r2SCAN+rVV10 run on Pca2₁ Hf0.5Zr0.5O2, film orientation (101), +2% biaxial strain, single quasi-random Hf16Zr16O64 supercell, lowest unconstrained path located for switching 32 formula units finished: volume per cation site (at the transition state) = 33.95 Å³, computed band gap (at the transition state) = 4.67 eV
ωB97M-V/SMD//B3LYP-D4 run on rupture of the silicon–silicon bond in a Si(SiH3)2(OH)-SiH3 cluster representing silicon by two molecules of HF in aqueous medium, extra explicit H2O: 3, etchant: 1 mol/L, preassociated, mechanism: associative (remark: this method missed its lab check) finished: electronic energy of the reactant complex relative to the separated reactants = -25.3 kJ/mol
rev-vdW-DF2 run on solid Ni(C12H15N2Si)2 (C12H15N2Si has SMILES C[Si](C)(C)[N-]c1cccc2cccnc12), molecular crystal, SG C2/c, 4 f.u./primitive cell (remark: this method missed its lab check on differences between like compounds; this functional's sublimation energies depend on the pseudopotentials) finished: static sublimation energy (no vibrations) = 157.8 kJ/mol, sublimation enthalpy at 298 K (estimated as the static energy minus 2RT) = 152.8 kJ/mol, energy to separate the crystal into unrelaxed molecules = 165.9 kJ/mol, energy change of a free molecule on relaxing from its shape in the crystal = -8.1 kJ/mol
PBE0-D3(BJ)/SMD//B3LYP-D4 run on wet-etch acid hydrolysis of the Si-O bond of Si(CF3)(OH)2-OSiH3 by H3O⁺ in water (cluster model of a low-κ film or silane monolayer), 3 additional explicit water molecules, 1 M etchant, associative pathway, not the lowest path found (remark: this method missed its lab check; probably too high, as the hydronium must stay beside the bond) finished: Gibbs energy barrier at 25 °C (largest rise from the reactants or any minimum reached first) = 89.2 kJ/mol
r2SCAN run on Ga2O3 (amorphous), Ga atom (bonded to 5 O; to 6 O without the defect; 2.95 Å from the defect) at interstitial H (charge -1; as a hydroxyl; nearest metals Ga at 2.3 Å, Ga at 2.5 Å, Ga at 2.7 Å, Ga at 2.8 Å and Ga at 3.0 Å) (remark: such values missed their lab check; a learned potential made the glass; metals trap two of the electrons; includes a lasting rearrangement of the glass) finished: quadrupole coupling C_Q of ⁷¹Ga = 11.6 MHz, field-gradient asymmetry η = 0.87
LAK on r2SCAN geometries run on amorphous In-Ga mixed oxide with a molar In-to-Ga ratio of 1:1, O atom (bonded to 1 In and 2 Ga; 2.88 Å from the defect) at interstitial H (charge -1; as a hydroxyl; nearest metals In at 2.5 Å, In at 2.5 Å, In at 2.6 Å, In at 2.8 Å and Ga at 3.0 Å) (remark: such values missed their lab check; a learned potential made the glass; metals trap two of the electrons, and in HSE06 such forms are almost never as stable as charge +1; includes a lasting rearrangement of the glass) finished: quadrupole coupling C_Q of ¹⁷O = 4.43 MHz
harmonic transition-state theory on RPBE//rev-vdW-DF2 run on RuCl2(CO)2(ads) → RuCl(CO)2(ads) + Cl(ads) on RuAl(110) with mixed Al/Ru termination finished: log10 of the forward rate constant in s⁻¹ (200 °C) = 11.1, log10 of the forward rate constant in s⁻¹ (300 °C) = 11.4, log10 of the forward rate constant in s⁻¹ (400 °C) = 11.6, log10 of the backward rate constant in s⁻¹ (300 °C, per site at unit coverages) = 8.7
HISS run on wurtzite ZnO, Tc at the Zn position, net spin moment: 3 μB for charge +2, 4 μB for charge +1, metastable defect configuration for charge +2 (remark: such values missed their lab check) finished: vertical photoionization energy (electron release from charge +1) = 2.61 eV, vertical emission energy if radiative (hole capture at charge +1) = 0.85 eV